DFT results

According to HSE06, CaMg2Bi2 (P-3m1) has a theoretical band gap of 1.1 eV.
At the HSE06 level, BiAgO2 (No. 166) shows a theoretical band gap of 1.9 eV.
At the r2SCAN level, GeSi2N4 (No. 11) shows a theoretical band gap of 4.2 eV.
According to r2SCAN, Bi2Sr2O5 (No. 62) has a theoretical band gap of 2.7 eV.
At the r2SCAN+rVV10 level, Hf2Sr3S7 (No. 36) (ISPIN = 1) shows a theoretical band gap of 1.9 eV.
According to HSE06, ScZn4KO6 (No. 166) has a theoretical band gap of 3.4 eV.
At the r2SCAN level, Na4AuBi (I41/amd) shows a theoretical band gap of 0.4 eV.
At the HSE06 level, Al2Be2Sr2O7 (No. 166) shows a theoretical band gap of 5.0 eV.
According to HSE06, Bi2AlCaLi (No. 156) has a theoretical band gap of 0.0 eV.
At the HSE06 level, Al3MgON3 (No. 31) shows a theoretical band gap of 4.6 eV.
According to HSE06, HgTe3 (No. 5) has a theoretical band gap of 0.8 eV.
At the HSE06 level, SbAsO4 (C2/c) shows a theoretical band gap of 3.5 eV.
According to HSE06, SnCa4O5 (No. 79) has a theoretical band gap of 2.9 eV.
According to HSE06, Ga6Ge4O15 (No. 143) has a theoretical band gap of 4.0 eV.
At the r2SCAN level, PrNiGe (Pnma) (remark: 4f levels left out) shows a theoretical band gap of 0.0 eV.
According to HSE06, Al4GeO8 (No. 4) has a theoretical band gap of 5.0 eV.
At the HSE06 level, NbTi2BiK2O9 (No. 25) shows a theoretical band gap of 3.7 eV.
At the HSE06 level, HfNdSi4C2N5 (No. 9) (remark: 4f levels left out) shows a theoretical band gap of 2.3 eV.
According to HSE06, Sr4As2O (No. 139) has a theoretical band gap of 1.8 eV.
According to HSE06, MgSi10C10 (No. 160) has a theoretical band gap of 1.8 eV.
At the HSE06 level, InAu3O6 (No. 12) shows a theoretical band gap of 2.2 eV.
At the HSE06 level, SiS2 (P42/nmc) shows a theoretical band gap of 2.7 eV.
According to evGW0, AlIn2N3 (No. 36) has a theoretical band gap of 2.3 eV.
At the HSE06 level, ThBiLa3O4Te (No. 99) shows a theoretical band gap of 1.0 eV.